First-principles data

Mg₂Ni₈ZnAu (P4̄m2, tetragonal) was studied in N12, where its near-Fermi-level density of states (DOS, window half-width ≈ 0.4 eV) equals 0.921 states/eV per atom. Within DFT-r2SCAN, Ba3NiRu2Ir3As6 (F222) (+2.4% biaxial strain in the (100) plane) is found to have a near-Fermi-level density of states (DOS, window half-width ≈ 0.4 eV) of 0.574 states/eV per atom, an E(ε) − E(0) of 11.33 meV/atom and a direction-averaged in-plane stress σ_ip (positive for tension) of 3.308 GPa.